- dihafnium sulfide (#194): r2SCAN shear modulus μ 82 GPa, Young's modulus 205 GPa
- MgGaCrO$_{4}$ (#91): r2SCAN+U shear modulus μ 100 GPa, Young's modulus 256 GPa
- anhydrite (CaSO4) (Cmcm): r2SCAN+rVV10 shear modulus μ 34 GPa, Young's modulus 89 GPa; vs experiment: shear modulus 29.3 GPa (anhydrite, 298 K, Voigt-Reuss-Hill average), Young's modulus 87 GPa (anhydrite)
- Mn3Pd7 (C2/m): r2SCAN shear modulus μ 58 GPa, Young's modulus 156 GPa
- ZnAlSbTe (#160): r2SCAN shear modulus μ 29 GPa, Young's modulus 73 GPa
- Cs$_{2}$TaCl$_{4}$F$_{2}$ (#12): r2SCAN+rVV10 shear modulus μ 6 GPa, Young's modulus 16 GPa
- Bi2MgTe4 (R-3m): r2SCAN+rVV10 shear modulus μ 19 GPa, Young's modulus 47 GPa
- brownmillerite-type Sr$_{2}$MnGaO$_{5}$: r2SCAN shear modulus μ 63 GPa, Young's modulus 161 GPa
- Ba$_{3}$Ir (#193): r2SCAN shear modulus μ 5 GPa, Young's modulus 13 GPa
- layered lithium chromium oxide: r2SCAN+U shear modulus μ 87 GPa, Young's modulus 216 GPa
- Mn$_{6}$Co$_{5}$Ge (#65): r2SCAN shear modulus μ 100 GPa, Young's modulus 227 GPa
- potassium cuprate(III) (#63): r2SCAN+U shear modulus μ 19 GPa, Young's modulus 49 GPa
- NaInS$_{2}$ (#166): r2SCAN+rVV10 shear modulus μ 35 GPa, Young's modulus 86 GPa
- CaW$_{2}$B$_{6}$ (#71): r2SCAN shear modulus μ 169 GPa, Young's modulus 411 GPa
- Ta$_{3}$Zn$_{3}$N (#227): r2SCAN shear modulus μ 120 GPa, Young's modulus 301 GPa
- SnSiTe$_{3}$ (#162): r2SCAN shear modulus μ 9 GPa, Young's modulus 24 GPa
- CsRh2As2 (I4/mmm): r2SCAN+rVV10 shear modulus μ 38 GPa, Young's modulus 93 GPa
- BaO$_{3}$ (#41): r2SCAN+rVV10 shear modulus μ 19 GPa, Young's modulus 52 GPa
- SrHg2Sn2 (C2/m): r2SCAN+rVV10 shear modulus μ 23 GPa, Young's modulus 59 GPa
- CuGaGeTe$_{4}$ (#82): r2SCAN+rVV10 shear modulus μ 24 GPa, Young's modulus 60 GPa
- V$_{7}$Rh (#229): r2SCAN shear modulus μ 30 GPa, Young's modulus 86 GPa
- Sr$_{2}$SbH (#129): r2SCAN+rVV10 shear modulus μ 30 GPa, Young's modulus 71 GPa
- ScIn$_{3}$S$_{6}$ (#141): r2SCAN shear modulus μ 23 GPa, Young's modulus 61 GPa
- MgSn$_{3}$ (#221): PBEsol shear modulus μ 13 GPa, Young's modulus 37 GPa
- Fe$_{6}$Ga$_{2}$B (#123): r2SCAN shear modulus μ 43 GPa, Young's modulus 118 GPa
- Y$_{2}$Os$_{5}$P$_{2}$ (#123): r2SCAN shear modulus μ 88 GPa, Young's modulus 231 GPa
- Sc$_{2}$BiO (#129): r2SCAN shear modulus μ 38 GPa, Young's modulus 100 GPa
- Ho6WO12 (R-3): r2SCAN shear modulus μ 76 GPa, Young's modulus 198 GPa
- Y2PS (R-3m): r2SCAN shear modulus μ 62 GPa, Young's modulus 153 GPa
- V$_{4}$Mo$_{2}$O$_{13}$ (#1): r2SCAN+U shear modulus μ 49 GPa, Young's modulus 119 GPa
- Nb2NiSi2 (C2/m): r2SCAN shear modulus μ 115 GPa, Young's modulus 292 GPa
- Pd$_{5}$Au$_{3}$ (#21): r2SCAN shear modulus μ 38 GPa, Young's modulus 107 GPa